amorphous In-Zn oxide (In:Zn = 5:1), In atom (bonded to 6 O at 2.09 to 2.61 Å), defect-free, quenched sample 3; LAK on r2SCAN geometries (remark: such values missed their lab check, which had only other elements; a learned potential made the glass); C_Q(¹¹⁵In): -254 MHz
hydroxylated α-Al$_{2}$O$_{3}$(0001) surface with 15.3 bridging OH groups per nm², C atom (bonded to 3 H and C; one of 5 alike) of intact adsorbed Nb(OEt)5, 0.73 nm⁻² coverage; PBEsol ΔSCF on r2SCAN+rVV10 geometries (remark: not checked against measurements); core-level C 1s binding-energy shift (relative to C bonded to 3 H and C in gaseous Nb(OEt)5): -1.02 eV